{"formula": "a 5-atom Sn cluster on monolayer 1T-SnS2", "case": "lowest form found, unreacted with the surface", "xc": "DFT-PBEsol", "remark": "the same calculation in r2SCAN+rVV10 missed its lab check", "binding energy per atom against isolated adatoms (positive if bound) [eV]": 0.09, "energy to detach one atom as an isolated adatom [eV]": 0.07, "energy to split into adsorbed clusters of 3 and 2 atoms [eV]": 0.59}
{"formula": "Nb3/Ta(110)", "case": "best structure from the search, no reaction with the substrate", "xc": "DFT-PBEsol", "remark": "the same calculation in r2SCAN+rVV10 missed its lab check", "binding energy per atom against isolated adatoms (positive if bound) [eV]": 0.57, "energy to detach one atom as an isolated adatom [eV]": 0.91, "energy per atom relative to the bulk metal [eV]": 0.63}
{"formula": "Pt_4/β-Si₃N₄(10-10) with surface NH₂ and NH densities of 4.5 and 4.5 nm⁻², respectively", "case": "best structure from the search, no reaction with the substrate", "xc": "rev-vdW-DF2", "remark": "the same calculation in r2SCAN+rVV10 missed its lab check; an atom lies within the surface; rests on an intact structure that is metastable against reacting with the surface", "binding energy per atom against isolated adatoms (positive if bound) [eV]": 1.28}
{"formula": "adsorbed antimony cluster of 6 atoms on clean ZrN(100)", "case": "best structure from the search, no reaction with the substrate", "xc": "RPBE", "remark": "the same calculation in r2SCAN+rVV10 missed its lab check; the program warned about an electronic state", "binding energy per atom against isolated adatoms (positive if bound) [eV]": 0.03, "energy to detach one atom as an isolated adatom [eV]": -0.10, "binding energy per atom against free atoms (positive if bound) [eV]": 2.61, "energy to split into adsorbed clusters of 4 and 2 atoms [eV]": -0.22, "energy to split into adsorbed clusters of 3 and 3 atoms [eV]": -0.04}
{"formula": "a 2-atom Pd cluster on bare wurtzite ZnO(10-10)", "case": "lowest form found, unreacted with the surface", "xc": "HSE06+D3(BJ)//r2SCAN+rVV10", "remark": "the same calculation in r2SCAN+rVV10 missed its lab check", "binding energy per atom against isolated adatoms (positive if bound) [eV]": 0.24, "energy to detach one atom as an isolated adatom [eV]": 0.48, "binding energy per atom against free atoms (positive if bound) [eV]": 1.99}
{"formula": "Nb_2 on Ru(0001)-(2×2)-O (0.25 ML, hcp sites)", "case": "lowest-energy isomer located, incl. any surface reaction", "xc": "DFT-PBEsol", "remark": "the same calculation in r2SCAN+rVV10 missed its lab check; it reacts with the surface, and a lower structure may well be missing", "binding energy per atom against isolated adatoms (positive if bound) [eV]": 1.03, "energy per atom relative to the bulk metal [eV]": -1.20}
{"formula": "Ag_3 adsorbed on TMS-functionalized α-cristobalite SiO₂(101) (2.4 O-TMS and 2.4 OH groups per nm²)", "case": "best structure from the search, no reaction with the substrate", "xc": "DFT-PBEsol", "remark": "the same calculation in r2SCAN+rVV10 missed its lab check; an atom lies within the surface; may include a change of the surface itself", "binding energy per atom against isolated adatoms (positive if bound) [eV]": 1.07, "energy to detach one atom as an isolated adatom [eV]": 1.07}
{"formula": "3-atom Cu cluster on bare C54 TiSi₂, (001) face", "case": "lowest-energy isomer located, incl. any surface reaction", "xc": "DFT-PBEsol", "remark": "the same calculation in r2SCAN+rVV10 missed its lab check; may include a change of the surface itself; it reacts with the surface, and a lower structure may well be missing; the thin slab distorts; the surface is metastable, as it has a lower form", "binding energy per atom against isolated adatoms (positive if bound) [eV]": 0.17, "energy per atom relative to the bulk metal [eV]": -0.37, "binding energy per atom against free atoms (positive if bound) [eV]": 4.45}
{"formula": "Bi3/Ag(111)", "case": "best structure from the search, no reaction with the substrate", "xc": "RPBE", "remark": "the same calculation in r2SCAN+rVV10 missed its lab check", "binding energy per atom against isolated adatoms (positive if bound) [eV]": 0.43, "energy to detach one atom as an isolated adatom [eV]": 0.87, "binding energy per atom against free atoms (positive if bound) [eV]": 2.30}
{"formula": "a 4-atom Ta cluster on monolayer WS2", "case": "lowest form found, unreacted with the surface", "xc": "HSE06+D3(BJ)//r2SCAN+rVV10", "remark": "the same calculation in r2SCAN+rVV10 missed its lab check; the intact adatom is only metastable; rests on an intact structure that is metastable against reacting with the surface; the program warned about an electronic state", "binding energy per atom against isolated adatoms (positive if bound) [eV]": 2.80}
{"formula": "5-atom Fe cluster on bare CoSi₂(111), ending in a Si-Co-Si trilayer", "case": "best structure from the search, no reaction with the substrate", "xc": "r2SCAN+rVV10", "remark": "this method missed its lab check; the flat form isn't level", "binding energy per atom against isolated adatoms (positive if bound) [eV]": -0.87, "energy to detach one atom as an isolated adatom [eV]": -1.67, "energy per atom relative to the bulk metal [eV]": 0.20, "binding energy per atom against free atoms (positive if bound) [eV]": 4.69, "energy to split into adsorbed clusters of 3 and 2 atoms [eV]": -0.55}
{"formula": "adsorbed palladium cluster of 6 atoms on clean GaAs(110)", "case": "best structure from the search, no reaction with the substrate", "xc": "r2SCAN+rVV10", "remark": "this method missed its lab check; an atom lies within the surface; a larger cell may hold a lower, longer shape; rests on an intact structure that is metastable against reacting with the surface", "binding energy per atom against isolated adatoms (positive if bound) [eV]": 0.03, "energy to detach one atom as an isolated adatom [eV]": 0.39, "binding energy per atom against free atoms (positive if bound) [eV]": 3.95, "energy to split into adsorbed clusters of 3 and 3 atoms [eV]": 0.46}
{"formula": "Fe_2 cluster on the clean W-terminated WC(0001) surface", "case": "best structure from the search, no reaction with the substrate", "xc": "RPBE", "remark": "the same calculation in r2SCAN+rVV10 missed its lab check", "binding energy per atom against isolated adatoms (positive if bound) [eV]": 0.09, "energy to detach one atom as an isolated adatom [eV]": 0.17, "energy per atom relative to the bulk metal [eV]": 0.47, "binding energy per atom against free atoms (positive if bound) [eV]": 3.80}
{"formula": "Zn_2/h-BN monolayer", "case": "best structure from the search, no reaction with the substrate", "xc": "DFT-PBEsol", "remark": "the same calculation in r2SCAN+rVV10 missed its lab check", "binding energy per atom against isolated adatoms (positive if bound) [eV]": 0.06, "energy to detach one atom as an isolated adatom [eV]": 0.13, "energy per atom relative to the bulk metal [eV]": 1.47, "binding energy per atom against free atoms (positive if bound) [eV]": 0.11}
{"formula": "a 2-atom Ta cluster on bare Ge(100), with buckled dimers (p(2×2))", "case": "lowest form found, including any reaction with the surface", "xc": "DFT-PBEsol", "remark": "the same calculation in r2SCAN+rVV10 missed its lab check; may include a change of the surface itself; an atom lies within the surface; the lowest form lies wholly beneath the top layer; it reacts with the surface, and a lower structure may well be missing", "binding energy per atom against isolated adatoms (positive if bound) [eV]": -0.21}
{"formula": "Rh3/Al(111)", "case": "lowest-energy isomer located, incl. any surface reaction", "xc": "DFT-PBEsol", "remark": "the same calculation in r2SCAN+rVV10 missed its lab check; it reacts with the surface, and a lower structure may well be missing", "binding energy per atom against isolated adatoms (positive if bound) [eV]": 0.44}
{"formula": "Zn_6/θ-TaN(0001)-Ta (clean surface, Ta-terminated)", "case": "best structure from the search, no reaction with the substrate", "xc": "RPBE", "remark": "the same calculation in r2SCAN+rVV10 missed its lab check; a larger cell may hold a lower, longer shape", "binding energy per atom against isolated adatoms (positive if bound) [eV]": -0.04, "energy to detach one atom as an isolated adatom [eV]": 0.00, "energy per atom relative to the bulk metal [eV]": -0.61, "binding energy per atom against free atoms (positive if bound) [eV]": 1.36, "energy to split into adsorbed clusters of 4 and 2 atoms [eV]": 0.04, "energy to split into adsorbed clusters of 3 and 3 atoms [eV]": 0.01}
{"formula": "adsorbed iron cluster of 3 atoms on clean TiC(100)", "case": "best structure from the search, no reaction with the substrate", "xc": "RPBE", "remark": "the same calculation in r2SCAN+rVV10 missed its lab check", "binding energy per atom against isolated adatoms (positive if bound) [eV]": 0.50, "energy to detach one atom as an isolated adatom [eV]": 0.99, "energy per atom relative to the bulk metal [eV]": 1.18, "binding energy per atom against free atoms (positive if bound) [eV]": 3.09}
{"formula": "3-atom Pt nanocluster on W(110) with O occupying threefold hollows in a (2×1) superstructure at 50% of a monolayer", "case": "best structure from the search, no reaction with the substrate", "xc": "RPBE", "remark": "the same calculation in r2SCAN+rVV10 missed its lab check; rests on an intact structure that is metastable against reacting with the surface", "binding energy per atom against isolated adatoms (positive if bound) [eV]": 0.12, "energy to detach one atom as an isolated adatom [eV]": 0.30, "energy per atom relative to the bulk metal [eV]": 0.00, "binding energy per atom against free atoms (positive if bound) [eV]": 4.83}
{"formula": "a 4-atom Au cluster on bare rutile TiO2(110)", "case": "lowest form found, unreacted with the surface", "xc": "rev-vdW-DF2", "remark": "the same calculation in r2SCAN+rVV10 missed its lab check; depends on the slab's thickness", "binding energy per atom against isolated adatoms (positive if bound) [eV]": 1.44, "energy to detach one atom as an isolated adatom [eV]": 1.92, "energy per atom relative to the bulk metal [eV]": 1.17, "binding energy per atom against free atoms (positive if bound) [eV]": 2.20, "energy to split into adsorbed clusters of 2 and 2 atoms [eV]": 0.75}
{"formula": "a 2-atom Mn cluster on hydroxylated monoclinic HfO2(-111), with 2.3 terminal OH and 2.3 bridging OH per nm²", "case": "lowest form found, unreacted with the surface", "xc": "rev-vdW-DF2", "remark": "the same calculation in r2SCAN+rVV10 missed its lab check; may include a change of the surface itself; a cluster changed between flat and heaped in this method; its magnetic state differs between methods", "binding energy per atom against isolated adatoms (positive if bound) [eV]": 0.55, "energy to detach one atom as an isolated adatom [eV]": 1.11, "binding energy per atom against free atoms (positive if bound) [eV]": 1.64}
{"formula": "a 3-atom Mg cluster on Co(0001)", "case": "lowest form found, unreacted with the surface", "xc": "RPBE", "remark": "the same calculation in r2SCAN+rVV10 missed its lab check", "binding energy per atom against isolated adatoms (positive if bound) [eV]": 0.04, "energy to detach one atom as an isolated adatom [eV]": 0.10, "energy per atom relative to the bulk metal [eV]": -0.28, "binding energy per atom against free atoms (positive if bound) [eV]": 1.61}
{"formula": "a 5-atom Zn cluster on Ir(111)", "case": "lowest form found, unreacted with the surface", "xc": "r2SCAN+rVV10", "remark": "this method missed its lab check", "binding energy per atom against isolated adatoms (positive if bound) [eV]": 0.17, "energy per atom relative to the bulk metal [eV]": -0.55, "binding energy per atom against free atoms (positive if bound) [eV]": 2.24, "energy to split into adsorbed clusters of 3 and 2 atoms [eV]": 0.41}
{"formula": "a 2-atom Mg cluster on 4H-SiC(0001), with one H on each top Si atom", "case": "lowest form found, unreacted with the surface", "xc": "DFT-PBEsol", "remark": "the same calculation in r2SCAN+rVV10 missed its lab check", "binding energy per atom against isolated adatoms (positive if bound) [eV]": 0.11, "energy to detach one atom as an isolated adatom [eV]": 0.22, "energy per atom relative to the bulk metal [eV]": 1.55, "binding energy per atom against free atoms (positive if bound) [eV]": 0.17}